Calculated properties

At the PBEsol on HSE06 geometries level, Ga on Si's site next to Si on C's site in 4H-SiC [P63mc] (4H polytype, charge 0, spin 1/2, on the hexagonal site of Si and the quasi-cubic site of C, about Cs symmetry, nucleus: Si with 3 Si at 2.15 to 2.16 Å and 1 Ga at 2.29 Å, part of the defect and with the most spin) (remark: a mean over unlike nuclei or directions; the isotropic part lacks core polarization) shows a ²⁹Si a_iso of -42.2 MHz and a b(²⁹Si) (A∥ = a + 2b) of -47.6 MHz. According to PBEsol on HSE06 geometries, P on Si's site next to Ti on Hf's site in HfSiO4 [I41/amd] (charge 0, spin 1/2, about C2v symmetry, nucleus: Si with 4 O at 1.63 Å, 3.5 Å from the atom with the most spin, mean of 2 alike) (remark: the isotropic part lacks core polarization) has a ²⁹Si a_iso of -7.84 MHz and a b(²⁹Si) (A∥ = a + 2b) of -0.62 MHz.